Simulation summary

compound	symmetry	theory	result
Na3Bi3USe8	R-3m	r2SCAN+rVV10	Bader volume averaged over Na sites 9.7 Å3; Bader volume averaged over Bi sites 23.4 Å3; Bader volume averaged over U sites 20.8 Å3; Bader volume averaged over Se sites 37.2 Å3
Ni2Pt	Immm	r²SCAN	interband part of Im ε(ω) at a photon energy of 3 eV 10; interband part of Im ε(ω) at a photon energy of 5 eV 5.2
monoclinic EuI3O9	No. 14	r²SCAN	Eu-site μ_spin magnitude (incl. SOC) 5.95 μB; total spin magnetic moment with spin-orbit coupling 5.98 μB per formula unit
monoclinic Rb3Sc2NpS6	No. 12	r2SCAN+rVV10	total magnetic moment per atom 0.00 μ_B/atom
tetragonal SrMg2ZnSi	No. 107	r²SCAN	mean Bader charge on strontium atoms 1.36 e; mean Bader charge on magnesium atoms 1.38 e; mean Bader charge on zinc atoms -1.75 e; mean Bader charge on silicon atoms -2.36 e
rhombohedral Sc4Cu3In	No. 166	r²SCAN	Sc 3d partial density of states at the Fermi level per eV per Sc atom 0.92; Cu 3d partial density of states at the Fermi level per eV per Cu atom 0.13; In 5s partial density of states at the Fermi level per eV per In atom 0.019; In 5p partial density of states at the Fermi level per eV per In atom 0.41
LaYNi2	Pmc21	r²SCAN	compression modulus 70 GPa
orthorhombic Cd2(BO3)F	No. 62	r²SCAN	energy above the convex hull 0.0 meV atom⁻¹; cohesive energy per atom 4.59 eV atom⁻¹; density 5.80 g/cm3
orthorhombic Tl3Cd2I7	No. 55	r2SCAN+rVV10 shifted to the HSE06 gap	long-wavelength refractive index 2.33; ε∞ 5.43; 589 nm refractive index 2.48; optical anisotropy Δn in the long-wavelength limit 0.029; optical anisotropy Δn (589 nm) 0.038; direct optical absorption onset E_onset at 1 μm⁻¹ 3.10 eV
orthorhombic EuBi3O4Cl4	No. 25	r2SCAN+rVV10	Bader volume averaged over Eu sites 15.4 Å3; Bader volume averaged over Bi sites 18.1 Å3; Bader volume averaged over O sites 11.8 Å3; Bader volume averaged over Cl sites 25.7 Å3
tetragonal Cs2OsF6	No. 139	r²SCAN	energy separation to the next valence band of the same spin 0.62 eV
tetragonal La5AuZn4	No. 123	r²SCAN	volume magnetization μ0M 0.001 T; electron spin polarisation at εF -7 %